Computed values

We ran r2SCAN+rVV10 on an unsupported ultrathin film of alpha-phase Al2O3 (corundum, R-3c) consisting of 7 cation layers parallel to (0001) (indexed on a 4.8 × 4.8 × 13.0 Å cell, 2×2 cell, bare, doped with 2 N for O and 1 O vacancy per 78 Å² cell, dopants in the second cation layer) (remark: not checked against measurements; includes a move of the O vacancy to the surface) and found that its solution energy (taking up NH3 and giving off H2O) is 3.844 eV per N and its change on doping in the vacuum-level step (face near the dopants minus far face) is 0.90 eV.